Calculated properties

An O atom (bonded to 2 In and 1 Ga; 2.58 Å from the defect) at interstitial H (charge -1; as H on metal; nearest metals In at 1.8 Å, Ga at 2.0 Å, Ga at 2.6 Å, Zn at 2.8 Å and In at 3.4 Å) in amorphous In-Ga-Zn oxide (In:Ga:Zn = 5:1:3) was studied in LAK on r2SCAN geometries (remark: such values missed their lab check; a learned potential made the glass; usually not the lowest form at this charge), where its nuclear quadrupole coupling constant C_Q of ¹⁷O equals 5.90 MHz.
An O atom (bonded to 1 In and 2 Ga at 1.83 to 2.16 Å) in amorphous In-Ga-Zn oxide (In:Ga:Zn = 1:2:1) (defect-free, quenched sample 3) was studied in LAK on r2SCAN geometries (remark: such values missed their lab check; a learned potential made the glass), where its nuclear quadrupole coupling constant C_Q of ¹⁷O equals 5.01 MHz.
Within r2SCAN with semicore states, an O atom (bonded to 3 In and 1 Zn at 2.00 to 2.20 Å) in amorphous 3:1:2 indium-gallium-zinc oxide (quenched structure 2, no defects) (remark: such values missed their lab check; a learned potential made the glass) is found to have a nuclear quadrupole coupling constant C_Q of ¹⁷O of 0.52 MHz.
Within LAK on r2SCAN geometries, an O atom (bonded to 2 In and 1 Ga; 3.46 Å from the defect) at interstitial H (charge +1; as a hydroxyl; nearest metals In at 2.6 Å, In at 2.6 Å, In at 3.0 Å, Ga at 3.0 Å and Zn at 3.3 Å) in a-InGaZnO4 (low density, 4.75 g/cc) (remark: such values missed their lab check; a learned potential made the glass) is found to have a nuclear quadrupole coupling constant C_Q of ¹⁷O of 5.34 MHz.
Within r²SCAN, an O atom (bonded to 1 In, 1 Ga and 1 Zn; 3.04 Å from the defect) at interstitial H (charge -1; as a hydroxyl; nearest metals Zn at 2.4 Å, Zn at 2.5 Å, In at 2.6 Å, In at 2.6 Å and In at 2.7 Å) in amorphous 2:1:3 indium-gallium-zinc oxide (remark: such values missed their lab check; a learned potential made the glass; metals trap two of the electrons, and in HSE06 such forms are almost never as stable as charge +1; includes a lasting rearrangement of the glass) is found to have a nuclear quadrupole coupling constant C_Q of ¹⁷O of -5.32 MHz and an asymmetry ηQ of the quadrupole coupling tensor of 0.77.
Within HSE06 on r2SCAN geometries, an O atom (bonded to 1 In, 1 Ga and 2 Zn; 3.15 Å from the defect) at interstitial H (charge -1; as H on metal; nearest metals In at 1.9 Å, In at 2.1 Å, In at 2.9 Å, In at 3.2 Å and In at 3.7 Å) in amorphous 3:1:1 indium-gallium-zinc oxide (remark: such values missed their lab check; a learned potential made the glass; usually not the lowest form at this charge; includes a lasting rearrangement of the glass; the sign means little, as η is near 1) is found to have a nuclear quadrupole coupling constant C_Q of ¹⁷O of -2.58 MHz.
An O atom (bonded to 2 In and 2 Ga; 2.73 Å from the defect) at an O vacancy holding one H (charge -1; as H on metal; the missing O was bonded to 3 In and 1 Ga; nearest metals In at 2.0 Å, Ga at 2.1 Å, In at 2.2 Å, In at 2.4 Å and Ga at 3.2 Å) in a-In-Ga-O (cation ratio In:Ga = 1:1) was studied in HSE06 on r2SCAN geometries (remark: such values missed their lab check; a learned potential made the glass; it may ionize in a larger cell; metals trap two of the electrons, and in HSE06 such forms are almost never as stable as charge +1), where its nuclear quadrupole coupling constant C_Q of ¹⁷O equals -1.89 MHz.
Within r2SCAN with semicore states, an O atom (bonded to 3 In and 1 Ga at 1.94 to 2.36 Å) in amorphous In-Ga-Zn oxide (In:Ga:Zn = 3:2:1) (defect-free, quenched sample 2) (remark: such values missed their lab check; a learned potential made the glass) is found to have a nuclear quadrupole coupling constant C_Q of ¹⁷O of 3.31 MHz.
An O atom (bonded to 3 In and 1 Ga; 3.12 Å from the defect) at an O vacancy (charge 0; the missing O was bonded to 3 In and 1 Ga; nearest metals Ga at 1.8 Å, In at 2.0 Å, In at 2.4 Å, In at 2.5 Å and Ga at 3.5 Å) in amorphous 2:1:2 indium-gallium-zinc oxide was studied in HSE06 on r2SCAN geometries (remark: such values missed their lab check; a learned potential made the glass), where its nuclear quadrupole coupling constant C_Q of ¹⁷O equals -2.54 MHz.
Within r2SCAN with semicore states, an O atom (bonded to 2 Ga and 1 Zn at 1.84 to 1.92 Å) in amorphous 1:1:2 indium-gallium-zinc oxide (quenched structure 2, no defects) (remark: such values missed their lab check; a learned potential made the glass) is found to have a nuclear quadrupole coupling constant C_Q of ¹⁷O of 3.67 MHz.
Within HSE06 on r2SCAN geometries, an O atom (bonded to 3 In and 1 Ga; 3.28 Å from the defect) at an O vacancy (charge 0; the missing O was bonded to 3 In; nearest metals In at 1.7 Å, In at 1.9 Å, In at 2.3 Å, In at 3.1 Å and Ga at 3.3 Å) in amorphous In-Ga-Zn oxide (In:Ga:Zn = 2:1:1) (remark: such values missed their lab check; a learned potential made the glass) is found to have a nuclear quadrupole coupling constant C_Q of ¹⁷O of -2.05 MHz.
Within HSE06 on r2SCAN geometries, an O atom (bonded to 2 In and 1 Zn at 1.89 to 2.07 Å) in amorphous 4:2:3 indium-gallium-zinc oxide (quenched structure 3, no defects) (remark: such values missed their lab check; a learned potential made the glass) is found to have a nuclear quadrupole coupling constant C_Q of ¹⁷O of 5.53 MHz.